{"formula": "Re(0001) on N-ended Ta2N(11−21) (ε-Fe2N structure)", "xc": "r2SCAN+rVV10", "separation work [J/m2]": 3.61, "work of adhesion (capped at twice the metal surface energy) [J/m2]": 3.61, "equilibrium contact angle [°]": 82.8, "interfacial distance [Å]": 1.39}
{"formula": "HfB2 deposited on CdZnTe2(110)", "xc": "DFT (r2SCAN)", "interfacial energy [J/m2]": 1.96}
{"formula": "MoO3(100) [Pnma] on LaAlO3(01-12) [R-3c]", "xc": "r2SCAN+rVV10", "minimum atom–atom distance between film and substrate [Å]": 2.64}
{"formula": "Bi(0001) on top of Ga2O3(010) (β-gallia structure)", "xc": "r2SCAN+rVV10", "remark": "this method failed a lab check: a work of adhesion's change between two substrates", "separation work [J/m2]": 0.560, "work of adhesion (capped at twice the metal surface energy) [J/m2]": 0.559, "equilibrium contact angle [°]": 37.2}
{"formula": "WSrBa2O6", "sg": "C2/m, no. 12", "xc": "DFT (r2SCAN)", "average volume per atom [A^3/atom]": 15.8}
{"formula": "AlP(111)A [F-43m] on top of Si3N4(0001) [P6_3/m]", "xc": "r2SCAN+rVV10 with HSE06 band edges", "valence-band edge of AlP above that of Si3N4 [eV]": 0.135, "conduction-band edge of AlP above that of Si3N4 [eV]": -3.39}
{"formula": "Fm-3m Au(100) on P4/nmm SnO(001)", "xc": "r2SCAN+rVV10", "remark": "this method failed a lab check: work of separation", "ideal work of separation (W_sep) [J/m2]": 1.17}
{"formula": "Ti2Ta2AlC3", "sg": "P63/mmc", "xc": "DFT (r2SCAN)", "heat of formation [eV atom⁻¹]": -0.80}